Calculated properties

Calculations on Er2Mo3Si4 (erbium molybdenum silicide) in P2_1/c, No. 14 with r²SCAN yield a ρ of 8.23 g cm⁻³, an E_compound − E_competing phases of 6 meV/atom and an electronic DOS g(EF) of 0.31 per eV per atom.